{"compound": "Ga8As7N", "space_group": "P3m1", "method": "HSE", "remark": "doubtful: it includes the strain energy of another functional's geometry", "enthalpy of mixing ΔH_mix from the P63mc end members GaN and GaAs [meV per atom]": 103.5}